Simulation summary

Task: estimate the DFT-r2SCAN result for Ti₃W in Fm-3m (temperature: 600 K).
Answer: median free path (heat carriers) 3.8 nm, median speed (heat carriers) 2.1 km/s and median lifetime (heat carriers) 2.4 ps

Q: What does r²SCAN with spin–orbit coupling give for electron transport in CaMg₂CrN₄ in Pmn2₁?
A: The highest power factor over relaxation time (300 K) is 19 ×10¹⁰ W/(m K² s), the highest power factor over relaxation time (600 K) is 32 ×10¹⁰ W/(m K² s) and the highest power factor over relaxation time (900 K) is 36 ×10¹⁰ W/(m K² s).

Q: What does DFT-r2SCAN give for Ca2MgBiN in P4/mmm (at 600 K)?
A: The frequency below which heat is carried in 100 nm grains (50%) is 102 cm-1 and the frequency below which heat is carried in 100 nm grains (90%) is 290 cm-1.

Task: estimate the r²SCAN and r²SCAN+rVV10 result for ZrP₂S₆ in Fdd2.
Answer: refractive indices for light polarised (along a) 2.017, refractive indices for light polarised (along b) 2.202 and refractive indices for light polarised (along c) 2.436

Q: What does DFT-r2SCAN give for KSb₂(PO₄)(SO₄)₂ in P-1?
A: The static permittivity is 14.3.

Task: estimate the r²SCAN+rVV10 result for MgCdSn₂P₄ in I-4.
Answer: vibrational free energy (50 K) 40 meV/atom, vibrational free energy (100 K) 36 meV/atom, vibrational free energy (200 K) 19 meV/atom, vibrational free energy (298 K) -7 meV/atom, vibrational free energy (600 K) -130 meV/atom and vibrational free energy (1000 K) -351 meV/atom

Q: What does DFT-r2SCAN give for bixbyite-type promethium(III) oxide (temperature: 600 K)?
A: The lattice thermal conductivity is 5.1 W/(m K), the isotopically pure lattice thermal conductivity is 5.1 W/(m K), the lattice thermal conductivity in 100 nm grains is 3.3 W/(m K), the lattice thermal diffusivity is 2.2 mm²/s, the isochoric heat capacity is 2.35 MJ/(m³ K) and the heat capacity weighted anharmonic linewidth percent of frequency is 3.6.

Q: What does DFT-r2SCAN give for HfTaO₃N in P2₁?
A: The rms displacement along one axis at 298 K (Hf) is 0.051 Å, the rms displacement along one axis at 298 K (Ta) is 0.048 Å, the rms displacement along one axis at 298 K (O) is 0.068 Å and the rms displacement along one axis at 298 K (N) is 0.061 Å.

Task: estimate the DFT-r2SCAN result for Sc₂GeO₅ in C2/c.
Answer: rms displacement along one axis at 298 K (Sc) 0.065 Å, rms displacement along one axis at 298 K (Ge) 0.062 Å and rms displacement along one axis at 298 K (O) 0.081 Å

Q: What does HSE06 with spin–orbit coupling give for free holes in Ca₂LaSbO₆ in P2₁/c?
A: The highest power factor over relaxation time (300 K) is 13 ×10¹⁰ W/(m K² s), the highest power factor over relaxation time (600 K) is 25 ×10¹⁰ W/(m K² s) and the highest power factor over relaxation time (900 K) is 30 ×10¹⁰ W/(m K² s).

Task: estimate the DFT-r2SCAN result for K2Ca(CO3)2 in R-3m.
Answer: mean on site force constant (K) 45 N/m, mean on site force constant (Ca) 153 N/m, mean on site force constant (C) 881 N/m and mean on site force constant (O) 375 N/m

Q: What does DFT-r2SCAN give for ScRuGe in P-62m?
A: The resistivity at 300 K (a) is 1100 μΩ cm and the resistivity at 300 K (c) is 27 μΩ cm.